A C atom (in C6H18N3Zr; bonded to 2 H, N and C; one of 2 alike) of the adsorbed product of the step O-Zr(NEtMe)3* + NH3 → O-Zr(NH2)(NEtMe)2* + HNEtMe (earlier: Zr(NEtMe)4 binds at O-H and loses NEtMe as HNEtMe) on silanol-terminated SiO2 (α-cristobalite, (101) face) with 4.9 single ≡Si–OH sites per nm² (surface coverage 0.61 nm⁻²) was studied in PBEsol ΔSCF on r2SCAN+rVV10 geometries (remark: not checked against measurements; the product may have lower forms), where its core-level C 1s binding-energy shift (relative to C bonded to 2 H, N and C in gaseous Zr(NEtMe)4) equals -0.10 eV.

Within HSE06 (partly with r2SCAN force constants) + T-matrix and Boltzmann transport, As at the Hf position in monoclinic HfO2 in #14 (defects of charge +1 at 1×10²⁰ cm⁻³, no scattering by free electrons or holes, mean over crystal directions) (remark: the same calculation in r2SCAN missed its lab check on dopants that give free carriers; the defect's scattering is probably a little low; the host's anharmonic force constants fit less well than usual) is found to have a reduction of the lattice thermal conductivity at 300 K of 16 % and an added thermal resistivity at 300 K of 14 m K/kW.